{"compound": "orthorhombic NiPdPtFe", "space_group": "Pmmm", "method": "LDA", "magnetic moment [μB/atom]": 1.14}
{"compound": "trigonal Sn2AuNi", "space_group": "P-3m1", "system": "cell parameters taken from PtAuSn2", "method": "GGA-PBEsol", "computed band gap [eV]": 0.00}
{"compound": "monoclinic PbSnBr4", "space_group": "P2/m", "method": "rVV10", "computed band gap [eV]": 1.79}
{"compound": "orthorhombic MnZr3Hf4", "space_group": "Pmm2", "method": "MACE-MPA-0 (machine-learned potential)", "remark": "without LO-TO splitting", "highest zone-center phonon [cm-1]": 159}
{"compound": "InAl3N4", "space_group": "Cm", "system": "+1% uniaxial strain along [001]", "method": "mBJ", "computed band gap [eV]": 3.16}
{"compound": "orthorhombic Ga2In2PAs2Sb", "space_group": "Pmm2", "system": "uniaxial strain ∥ [001]: -0.8%", "method": "GGA-PBEsol", "volume [Å³/atom]": 26.0}
{"compound": "orthorhombic Co2MgO3", "space_group": "Cmc21", "method": "GGA-PBE", "formation energy [eV/atom]": -1.37}
{"compound": "rhombohedral V2Ti2WC5", "space_group": "R3m", "system": "+2.4% biaxial strain in (0001), no Poisson relaxation", "method": "GGA-PBE", "density of states within about 0.2 eV of the Fermi level [states/eV per atom]": 0.369, "energy relative to the unstrained cell [meV/atom]": 23.19, "mean in-plane stress, positive in tension [GPa]": 15.20}
{"compound": "Ta6GaPb", "space_group": "Pm-3", "system": "on the lattice of V6GaPb", "method": "SCAN", "computed band gap [eV]": 0.00}
{"compound": "molybdenum diselenide (MoSe2)", "system": "sheet, both in-plane lattice constants changed by +1.5%", "method": "r²SCAN", "work function [eV]": 5.45}
{"compound": "monoclinic Hf2BiLiO6", "space_group": "C2/m", "system": "+0.8% equibiaxial strain in (001)", "method": "MACE-MPA-0+D3(BJ) (machine-learned potential)", "energy relative to the unstrained cell [meV/atom]": 0.679, "mean in-plane stress, positive in tension [GPa]": 0.879}
{"compound": "14H-silicon carbide", "system": "+1.6% biaxial strain in (0001), no Poisson relaxation", "method": "GGA-PBEsol", "remark": "doubtful", "energy relative to the unstrained cell [meV/atom]": 8.826}
{"compound": "PbSnS2", "space_group": "R-3m", "system": "+1.5% biaxial strain in the (11-20) plane", "method": "LDA", "volume [Å³/atom]": 24.2}
{"compound": "orthorhombic FeAgLi4O4", "space_group": "Aea2", "method": "r²SCAN", "largest spin moment on one atom [μB]": 3.980}
{"compound": "Ruddlesden-Popper barium orthostannate", "space_group": "I4/mmm", "system": "-1.5% equibiaxial strain in (110)", "method": "GGA-PBEsol", "energy relative to the unstrained cell [meV/atom]": 5.541, "mean in-plane stress, positive in tension [GPa]": -3.514}
{"compound": "monoclinic GST (Ge2Sb2Te5)", "space_group": "Cm", "system": "+2% equibiaxial strain in (001)", "method": "HSE", "computed band gap [eV]": 0.00, "experiment": "unstrained Ge2Sb2Te5 (amorphous): optical gap 0.7 eV (optical absorption)"}